First-principles data

r2SCAN predicts that an O vacancy with added 2 H near the interface of amorphous Al2O3 on ZnO(11-20) (z = 0.5 Å into ZnO, with z = 0 at interface 1) (remark: one site in one model; not checked against measurements) has a binding energy (positive if bound) relative to 2 separate atoms of interstitial H 5.5 Å into the ZnO (Fermi level at mid-gap of ZnO) of 1.97 eV and a binding energy (positive if bound) relative to 2 separate atoms of interstitial H 5.5 Å into the ZnO (Fermi level at the CBM of ZnO) of 3.04 eV.